Compound, Space group, Case, Theory, Remark, Result
cubic InP, F-43m, complex of carbon replacing phosphorus and hydrogen at an interstitial site, HSE06, shallow levels aren't counted, energetically favoured charge state throughout the gap 0 e
α-Si3N4, P31c, "yttrium replacing silicon, site 6c at 0.08 0.51 0", HSE06, -, double donor level (2+/+) above Ev 0.29 eV; double donor level (2+/+) below Ec 5.85 eV; donor level (+/0) above Ev 0.36 eV; donor level (+/0) below Ec 5.78 eV; acceptor level (0/-) above Ev 1.48 eV; acceptor level (0/-) below Ec 4.66 eV
lanthanum iron rhodium germanide (LaFeRhGe2), I-4m2, "(001)-oriented surface, terminated by a half-occupied layer of La over Ge", r²SCAN, -, "La surface-atom displacement along the outward normal, referenced to the slab center -0.47 Å"
copper mercury tin telluride (Cu2HgSnTe4), I-42m, Mn in dilute solid solution, r2SCAN+rVV10, it replaces Hg, solution energy referenced to the solute chemical potential at saturation 0.19 eV; volume difference relative to the pure host -6.9 Å³ per solute atom; solute magnetic moment 4.3 μB
intermetallic Ta2NbRh9, P4/mmm, "Nb_Ta–Ta_Nb double antisite, charge: 0", r²SCAN, -, E_f (close antisite pair) 0.01 eV
magnesium indium aluminum telluride (MgInAlTe4), I-4, nitrogen replacing tellurium, DD-RSH-CAM, further charges may be stable, acceptor level (0/-) above Ev 0.69 eV; acceptor level (0/-) below Ec 1.83 eV
kieserite (MgSO4·H2O), -, "missing magnesium atom, in the growth that favours it most", r2SCAN with HSE06 band edges, -, defect formation energy E^f for a mid-gap Fermi level -0.14 eV
tin oxide (Sn3O4), P42/mbc, "fluorine replacing oxygen, site 8g at 0.33 0.83 0.25", HSE06, -, transition level (+/-) above Ev 1.72 eV; transition level (+/-) below Ec 0.64 eV
monoclinic HfO2, -, complex of aluminum replacing hafnium and silicon replacing hafnium, HSE06, -, complex binding energy for Al_Hf^0 + Si_Hf^0 ⇌ (Al_Hf-Si_Hf)^0 (energy cost of separating the pair) 1.00 eV; complex binding energy for Al_Hf^- + Si_Hf^0 ⇌ (Al_Hf-Si_Hf)^- (energy cost of separating the pair) 0.85 eV
silver cadmium aluminum telluride (AgCdAlTe3), Cm, "missing tellurium atom, site 2a at 0.5 0 0.26", DD-RSH-CAM, -, transition level (2+/0) above Ev 0.26 eV; transition level (2+/0) below Ec 1.39 eV; acceptor level (0/-) above Ev 1.19 eV; acceptor level (0/-) below Ec 0.45 eV; double acceptor level (-/2-) above Ev 1.48 eV; double acceptor level (-/2-) below Ec 0.17 eV
lanthanum iridium oxide (La3IrO7), Cmcm, "v_La migration, ion charge: 3, path: the easiest", HSE06 on a learned potential's paths, -, migration barrier 1.25 eV
silver platinum oxide (AgPtO2), P2/m, "chlorine replacing oxygen, site 2n at 0.41 0.5 0.77, in equilibrium with the phases into which the crystal would decompose", r2SCAN with HSE06 band edges, -, defect formation energy E^f for a mid-gap Fermi level 2.10 eV
calcium yttrium iridium oxide (Ca2YIrO6), P21/c, "(010)-oriented surface, terminated by O over O and Ca", r²SCAN, -, surface formation energy 1.4 J m⁻²
rhombohedral LaAlO3, R-3c, complex of calcium replacing lanthanum and a missing oxygen atom, r²SCAN, -, lowest total energy found for defects 4.56 Å apart minus that of the nearest pair in the +1 charge state 0.13 eV; lowest total energy found for defects 4.64 Å apart minus that of the nearest pair in the +1 charge state 0.11 eV; lowest total energy found for defects 4.65 Å apart minus that of the nearest pair in the +1 charge state 0.13 eV; lowest total energy found for defects 4.74 Å apart minus that of the nearest pair in the +1 charge state 0.11 eV
α-FeSO4, Cmcm, "(110)-oriented surface, terminated by O over S and 2 O", r2SCAN+U, -, surface formation energy 0.7 J m⁻²
cadmium beryllium selenide (Cd4BeSe5), I-4, "nitrogen replacing selenium, site 8g at 0.09 0.82 0.78, in the growth that favours it most", r2SCAN+rVV10 with HSE06 band edges, further charges may be stable, defect formation energy E^f for a mid-gap Fermi level 3.07 eV